Calculated properties

hydroxyl-covered (0001) face of alpha-Al<sub>2</sub>O<sub>3</sub> with 15.3 bridged OH groups/nm², band of the bend of CH bonded to two C and Ru (mixed with the C-C stretch of CH bonded to two C and Ru; the highest in wavenumber of 5 such; 2 modes per cell) at the reacting site after the step O-H* + RuCp2 → O-Ru(C5H5)* + CpH, slab model with a cell area of 1.4 nm² | r2SCAN+rVV10 (remark: not checked against measurements; the product may have lower forms) | infrared band strength per cell for out-of-plane polarisation 0.1 km/mol
SiO<sub>2</sub>(101) (α-cristobalite, 4.9 single silanols/nm²), band of the skeletal bend at N bonded to two C and Sn (mixed with the Sn-N stretch of N bonded to two C and Sn; skeletal bend at Sn bonded to three N and O; one mode per cell) at the reacting site after the step O-SiMe3* + Sn(NMe2)4 → O-Sn(NMe2)3* + SiMe3(NMe2) (earlier: SiMe3(NMe2) binds at O-H and loses NMe2 as HNMe2), slab model with a cell area of 1.6 nm² | DFT (PBEsol) (remark: not checked against measurements; the product may have lower forms) | infrared band strength per cell for out-of-plane polarisation 0.3 km/mol
β-Si3N4(0001) with 6.0 NH2 and 6.0 NH per nm², band of the Si-N stretch of NH2 bonded to Si (mixed with the motion of the slab's own bonds; rock of NH2 bonded to Si; 7 modes per cell) at the reacting site after the step N-MoF5* + N2H4 → N-MoF4(NHNH2)* + HF (earlier: MoF6 binds at N-H and loses F as HF; one surface proton had also moved), 1.5 nm² cell | DFT (PBEsol) (remark: not checked against measurements; the product may have lower forms; rough, from few k-points) | I<sub>IR</sub> per cell (in-plane, x + y) 730 km/mol
bare W(110) surface, band of the rock of CH3 bonded to C (mixed with the twist of CH2 bonded to C and S; the higher in wavenumber of 2 such; one mode per cell) at the reacting site after the step EtSH → SEt* + H* (EtSH dissociates at a bond to H), slab model with a cell area of 1.1 nm² | DFT (PBEsol) (remark: not checked against measurements; the product may have lower forms) | infrared band strength per cell for out-of-plane polarisation 0.3 km/mol
NH<sub>2</sub>/H-terminated AlN(10-10) (one NH<sub>2</sub> on each surface Al, one H on each surface N), band of the rock of NH2 bonded to Al (6 modes per cell) at the reacting site before the step N-H* + HfCl4 → N-HfCl3* + HCl, slab model with a cell area of 0.9 nm² | r2SCAN+rVV10 (remark: not checked against measurements) | infrared band strength per cell for out-of-plane polarisation 14 km/mol
otherwise hydrogen-covered germanium (110) face, band of the antisymmetric stretch of H bonded to B and Ge (one mode per cell) at the reacting site after the step B2H6(g) → BH3* + BH3(g) (at two bonded surface atoms (bare Ge and bare Ge)), slab model with a cell area of 1.4 nm² | r2SCAN+rVV10 (remark: not checked against measurements; the product may have lower forms) | infrared band strength per cell for out-of-plane polarisation 26 km/mol
bare Ru(0001) surface, band of the torsion of CH3 bonded to Ru and Si (2 modes per cell) at the reacting site before the step Cl* + SiMe3* → SiMe3Cl (earlier: SiMe3Cl dissociates at its bond to Cl), slab model with a cell area of 1.0 nm² | r2SCAN+rVV10 (remark: not checked against measurements) | infrared band strength per cell for out-of-plane polarisation 5.7 km/mol
bare m-HfO<sub>2</sub>(-111), band of the Mo-O stretch of O bonded to Hf and Mo (one mode per cell) at the reacting site after the step MoCl5 → MoCl4* + Cl*, slab model with a cell area of 1.3 nm² | r2SCAN+rVV10 (remark: not checked against measurements; the product may have lower forms) | infrared band strength per cell for out-of-plane polarisation 57 km/mol
otherwise clean Si0.25Ge0.75(001)-2×1, band of the Si-H stretch of SiH bonded to two Ge and Si (one mode per cell) at the reacting site before the step H* + H* → H2(g) (at neighbouring atoms of two dimers in one row (Si-H and Si-H)), slab model with a cell area of 2.5 nm² | rev-vdW-DF2 (remark: not checked against measurements) | infrared band strength per cell for out-of-plane polarisation 17 km/mol
otherwise H-covered Si(110), band of the bend of SiH bonded to three Si (the higher in wavenumber of 2 such; one mode per cell) at the reacting site after the step Si2H5* → SiH* + SiH4(g) (at two bonded surface atoms (Si-Si2H5 and Si-H)), 1.3 nm² cell | DFT (PBEsol) (remark: not checked against measurements; the product may have lower forms) | infrared band strength per cell for out-of-plane polarisation 0.2 km/mol
bare Cu(111) surface, band of the in-plane vibration of H bonded to three Cu (2 modes per cell) at the reacting site after the step EtSH → SEt* + H* (EtSH dissociates at a bond to H), slab model with a cell area of 0.9 nm² | r2SCAN+rVV10 (remark: not checked against measurements; the product may have lower forms) | infrared band strength per cell for out-of-plane polarisation 0.2 km/mol
hydroxylated MgO(111) with 13.1 bridging OH groups per nm², band of the Hf-O stretch of O bonded to Hf and three Mg (mixed with the Mg-O stretch of O bonded to Hf and three Mg; skeletal bend at Mg bonded to six O; one mode per cell) at the reacting site after the step O-H* + HfCl4 → O-HfCl3* + HCl, slab model with a cell area of 0.9 nm² | r2SCAN+rVV10 (remark: not checked against measurements; the product may have lower forms) | infrared band strength per cell for out-of-plane polarisation 42 km/mol